DFT results

| Formula | Symmetry | System | Method | Remark | Result |
|---|---|---|---|---|---|
| orthorhombic tritantalum pentanitride | - | vanadium on the Ta site (site 2 of 2), 1 out of 18 | AM05 | doubtful: it includes the strain energy of another functional's geometry | energy of substitution 1.49 eV |
| Ti3VC2N2 | Cm, no. 8 | - | TM | - | DOS near E_F (about ±0.4 eV) 0.411 states/eV per atom |